First-principles data

| Formula | Symmetry | Functional | Incompressibility [GPa] |
|---|---|---|---|
| As1 Rh1 Sr2 | Amm2, #38 | r²SCAN+rVV10 | 48 |
| B6 Fe5 | Cmmm, #65 | r²SCAN | 237 |
| Er(IO$_3$)$_3$·2H$_2$O | P-1, #2 | r²SCAN+rVV10 | 41 |
| PrMg | Pm-3m | r²SCAN | 38 |
| Cu1 Rh4 | I4/m, #87 | r²SCAN | 256 |
| N3 Sn1 Th3 | C2/m, #12 | r²SCAN | 107 |
| Fe6 Ir1 Pt1 | P4/mmm, #123 | r²SCAN | 208 |
| Na1 S2 Tl1 | R-3m, #166 | r²SCAN | 46 |